Formula & System & Functional & Remark & tr(ε$_∞$)/3 \\
\hline
m-phase Hf$_{0.5}$Zr$_{0.5}$O$_2$ (P21/c) containing yttrium at 6.25% and tantalum at 6.25% of all cations & relaxed lattice parameters and positions (zero stress), one Hf$_{14}$Zr$_{14}$Y$_2$Ta$_2$O$_{64}$ SQS, no configurational averaging & r2SCAN+rVV10 & not checked against measurements & 4.75 \\
Pca2₁ HfO$_2$ with Al on 6.25% and Nb on 6.25% of the cation sites & relaxed lattice parameters and positions (zero stress), one Hf$_{28}$Al$_2$Nb$_2$O$_{64}$ SQS, no configurational averaging & PBEsol & not checked against measurements & 5.19 \\
polar o-HfO$_2$ with 12.5% of the cations replaced by La and 3.12% of the O sites left vacant as compensation & relaxed lattice parameters and positions (zero stress), one Hf$_{28}$La$_4$O$_{62}$ SQS, no configurational averaging & r2SCAN & not checked against measurements & 4.64 \\
polar o-HfO$_2$ with 6.25% of the cations replaced by La and 1.56% of the O sites left vacant as compensation & relaxed lattice parameters and positions (zero stress), one Hf$_{30}$La$_2$O$_{63}$ SQS, no configurational averaging & HSE06 & not checked against measurements & 4.39 \\
polar orthorhombic (Pca21) Hf0.5Zr0.5O2 with Gd on 3.12% of the cation sites, Ga on 3.12% of the cation sites and compensating vacancies on 1.56% of the O sites & stress-free, one quasi-random Hf15Zr15GdGaO63 cell & LDA & not checked against measurements & 5.27 \\
Pca2₁ ZrO$_2$ with Y on 12.5% and W on 6.25% of the cation sites & relaxed lattice parameters and positions (zero stress), one Zr$_{26}$Y$_4$W$_2$O$_{64}$ SQS, no configurational averaging & HSE06 & not checked against measurements & 4.63 \\
tetragonal (P42/nmc) phase of HfO$_2$ doped with La on 6.25% of cation sites, with 1.56% of the O sites vacant for charge compensation & film constrained in plane to the (111) net of the polar phase, biaxially strained by +2%, own lowest-energy orientation, alloy modeled by one Hf$_{30}$La$_2$O$_{63}$ SQS & r2SCAN & not checked against measurements; the tetragonal cell is distorted, and is tetragonal only on average & 4.64 \\
tetragonal (P42/nmc) ZrO2 with La on 12.5% of the cation sites and compensating vacancies on 3.12% of the O sites, with the dopants clustered on neighbouring sites & Zr$_{28}$La$_4$O$_{62}$ cell at its equilibrium lattice parameters & HSE06 & not checked against measurements; the tetragonal cell is distorted, and is tetragonal only on average & 4.59 \\
tetragonal ZrO$_2$ (P42/nmc) whose O sites are 3.12% vacant, uncompensated & clamping: polar-phase (001) plane at 0% biaxial strain, orientation: lowest in energy for this phase, cell: Zr$_{32}$O$_{62}$ & r2SCAN+rVV10 & not checked against measurements & 5.53 \\
m-phase Hf$_{0.5}$Zr$_{0.5}$O$_2$ (P21/c) containing germanium at 3.12% and titanium at 3.12% of all cations & relaxed lattice parameters and positions (zero stress), one Hf$_{15}$Zr$_{15}$GeTiO$_{64}$ SQS, no configurational averaging & LDA & not checked against measurements & 5.20 \\
m-phase ZrO$_2$ (P21/c) containing calcium at 6.25% and tungsten at 6.25% of all cations & relaxed lattice parameters and positions (zero stress), one Zr$_{28}$Ca$_2$W$_2$O$_{64}$ SQS, no configurational averaging & r2SCAN+rVV10 & not checked against measurements & 4.96 \\
tetragonal HfO$_2$ (P42/nmc) whose O sites are 3.12% vacant, uncompensated & clamping: polar-phase (111) plane at -2% biaxial strain, orientation: lowest in energy for this phase, cell: Hf$_{32}$O$_{62}$ & r2SCAN & not checked against measurements; the tetragonal cell is distorted, and is tetragonal only on average & 4.93 \\